According to DFT (r2SCAN), Tm2UO6 (space group Immm) (remark: 4f levels left out) has a theoretical VBM–CBM gap of 1.83 eV.
According to hybrid DFT (HSE06), YTiTaO6 (space group P21/c) has a theoretical VBM–CBM gap of 4.86 eV.